First-principles data

Q: What does rev-vdW-DF2 give for the In(acac)3 crystal (hypothetical molecular crystal, P21/c, primitive cell containing 4 f.u., structure prototype: the Cr analog) (remark: this method missed its lab check on differences between like compounds)?
A: The zero-point energy contribution to the sublimation enthalpy is -5.1 kJ/mol.

Task: estimate the rev-vdW-DF2 result for the sublimation Al2(NEt2)2H4(s) → Al2(NEt2)2H4(g) (2 formula units per primitive cell of the P21/c molecular crystal) (remark: this method missed its lab check on differences between like compounds).
Answer: zero-point energy contribution to the sublimation enthalpy -1.9 kJ/mol

Task: estimate the rev-vdW-DF2 result for solid Ga(CH6N2)(Me)3 (CH6N2 has SMILES CNN) (4 formula units per primitive cell of the P21/c molecular crystal) (remark: this method missed its lab check on differences between like compounds).
Answer: zero-point energy contribution to the sublimation enthalpy -4.4 kJ/mol

Task: estimate the rev-vdW-DF2 result for the sublimation 1/2 Zn2(C6H14NO)2(Et)2(s) → ZnC8H19NO(g) (C6H14NO has SMILES CC([O-])CCN(C)C) (2 formula units per primitive cell of the P-1 molecular crystal) (remark: this method missed its lab check on differences between like compounds; the volume may be wrong, to judge by measurements).
Answer: zero-point energy contribution to the sublimation enthalpy -3.9 kJ/mol

Task: estimate the rev-vdW-DF2 result for solid Al(C2H6Te)Cl3 (C2H6Te has SMILES C[Te]C) (molecular crystal, space group Pbcm, 4 formula units per primitive cell) (remark: this method missed its lab check on differences between like compounds).
Answer: zero-point energy contribution to the sublimation enthalpy -3.7 kJ/mol

Task: estimate the rev-vdW-DF2 result for the sublimation of crystalline Mo2Cl10 as intact molecules (molecular crystal, space group P-1, Z = 1 in the primitive cell) (remark: this method missed its lab check on differences between like compounds; the crystal has an imaginary mode; the crystal's electronic state is unsure).
Answer: zero-point energy contribution to the sublimation enthalpy -1.4 kJ/mol

Task: estimate the rev-vdW-DF2 result for the sublimation Cu2(C7H12N3)2(s) → Cu2(C7H12N3)2(g) (C7H12N3 has SMILES C1CN=C2[N-]CCCN2C1) (2 formula units per primitive cell of the P21/c molecular crystal) (remark: this method missed its lab check on differences between like compounds).
Answer: zero-point energy contribution to the sublimation enthalpy -1.2 kJ/mol

Task: estimate the rev-vdW-DF2 result for solid Ce(C5HMe4)3 (C5HMe4 has SMILES Cc1c(C)c(C)[cH-]c1C) (2 formula units per primitive cell of the R-3 molecular crystal) (remark: this method missed its lab check on differences between like compounds).
Answer: zero-point energy contribution to the sublimation enthalpy -3.5 kJ/mol

Q: What does rev-vdW-DF2 give for solid C8H18Br4Si2 (SMILES CC(C)(C)[Si](Br)(Br)[Si](Br)(Br)C(C)(C)C) (molecular crystal, space group P-1, Z = 1 in the primitive cell) (remark: this method missed its lab check on differences between like compounds)?
A: The zero-point energy contribution to the sublimation enthalpy is -1.0 kJ/mol.

Task: estimate the rev-vdW-DF2 result for solid Si2Br6 (molecular crystal, space group C2/m, 1 formula unit per primitive cell) (remark: this method missed its lab check on differences between like compounds).
Answer: zero-point energy contribution to the sublimation enthalpy -1.2 kJ/mol

Task: estimate the rev-vdW-DF2 result for the sublimation Ga2(NiPr2)2H4(s) → Ga2(NiPr2)2H4(g) (molecular crystal, space group C2/c, 2 formula units per primitive cell, hypothetical packing copied from the Al analogue) (remark: this method missed its lab check on differences between like compounds).
Answer: zero-point energy contribution to the sublimation enthalpy -1.9 kJ/mol

Q: What does rev-vdW-DF2 give for the sublimation 2 Sn(Me)3(OH)(s) → Sn2C6H20O2(g) (chain structure, space group P21, an ordered model of a disordered crystal) (remark: this method missed its lab check on differences between like compounds)?
A: The zero-point energy contribution to the sublimation enthalpy is -9.9 kJ/mol.

Q: What does rev-vdW-DF2 give for solid Ni(C12H28NP2Se)2 (C12H28NP2Se has SMILES CC(C)P(N=P([Se-])(C(C)C)C(C)C)C(C)C) (molecular crystal, space group P21/c, 2 formula units per primitive cell) (remark: this method missed its lab check on differences between like compounds)?
A: The zero-point energy contribution to the sublimation enthalpy is -3.6 kJ/mol.

Q: What does rev-vdW-DF2 give for the sublimation 1/2 Ga2(dmae)2(Me)4(s) → GaC6H16NO(g) (molecular crystal, space group Pna21, hypothetical packing copied from the In analogue) (remark: this method missed its lab check on differences between like compounds)?
A: The zero-point energy contribution to the sublimation enthalpy is -3.4 kJ/mol.

Task: estimate the rev-vdW-DF2 result for solid CH8BN (SMILES [BH3-][NH2+]C) (molecular crystal, space group Pnma, 4 formula units per primitive cell) (remark: this method missed its lab check on differences between like compounds).
Answer: zero-point energy contribution to the sublimation enthalpy -5.3 kJ/mol

Task: estimate the rev-vdW-DF2 result for the sublimation 1/2 Cu2(C9H19N2O)2(s) → CuC9H19N2O(g) (C9H19N2O has SMILES CCOC(=NC(C)C)[N-]C(C)C) (molecular crystal, space group P21/c, 2 formula units per primitive cell) (remark: this method missed its lab check on differences between like compounds).
Answer: zero-point energy contribution to the sublimation enthalpy -7.5 kJ/mol

Task: estimate the rev-vdW-DF2 result for solid Cu(C13H25N2)(C8H18Si2) (C13H25N2 has SMILES CC(=CC(C)=NCC(C)C)[N-]CC(C)C, C8H18Si2 has SMILES C[Si](C)(C)C#C[Si](C)(C)C) (2 formula units per primitive cell of the P-1 molecular crystal) (remark: this method missed its lab check on differences between like compounds).
Answer: zero-point energy contribution to the sublimation enthalpy -3.6 kJ/mol

Q: What does rev-vdW-DF2 give for the sublimation 1/2 Ga2(NHtBu)2Cl4(s) → GaC4Cl2H10N(g) (2 formula units per primitive cell of the P21/c molecular crystal) (remark: this method missed its lab check on differences between like compounds)?
A: The zero-point energy contribution to the sublimation enthalpy is -6.3 kJ/mol.

Q: What does rev-vdW-DF2 give for solid In(C5H10NOS)(Et)2 (C5H10NOS has SMILES CCN(CC)C(=O)[S-]) (molecules joined by long bonds, space group P21/c, 4 formula units per primitive cell) (remark: this method missed its lab check on differences between like compounds)?
A: The zero-point energy contribution to the sublimation enthalpy is -4.7 kJ/mol.

Task: estimate the rev-vdW-DF2 result for the sublimation of crystalline W4Cl16S4 as intact molecules (2 formula units per primitive cell of the P21/c molecular crystal) (remark: this method missed its lab check on differences between like compounds).
Answer: zero-point energy contribution to the sublimation enthalpy -4.5 kJ/mol